Simulation summary

chromium nickel platinum nitride (Cr5NiPt2N2) [I4/mmm, no. 139] | PET-OMat-S (machine-learned potential) (remark: doubtful: the cell and its end members may not have kept one structure) | mixing energy relative to Ni3PtN and Cr3PtN in the Pm-3m structure 18.48 meV/atom
chromium nickel platinum nitride (Cr2NiPtN) [P4/mmm, no. 123] | PBEsol (remark: doubtful: the cell and its end members may not have kept one structure) | mixing energy relative to Ni3PtN and Cr3PtN in the Pm-3m structure 10.20 meV/atom
chromium nickel platinum nitride (CrNi2PtN) [P4/mmm, no. 123] | r2SCAN (remark: doubtful: the cell and its end members may not have kept one structure) | mixing energy relative to Ni3PtN and Cr3PtN in the Pm-3m structure -137.4 meV/atom